With harmonic transition-state theory on rev-vdW-DF2, we obtain for CHCHCCHCHCHCCH* dissociation into CHCCHCHCHCCH* and CH* on Rh(100) (remark: this method missed its lab check on barriers) a log10(kf/s⁻¹) at 200 °C of 2.1, a log10(kf/s⁻¹) at 300 °C of 4.1, a log10(kf/s⁻¹) at 400 °C of 5.5 and a log10 of the reverse rate coefficient in s⁻¹ per surface site at 300 °C, for unit coverages of the reacting species of -1.9.

Calculations on a potassium atom occupying a nickel lattice site in trigonal Al3Ni2 [No. 164] with r²SCAN (remark: not checked against measurements) yield a solution energy of K relative to bulk K and bulk Ni of 6.70 eV.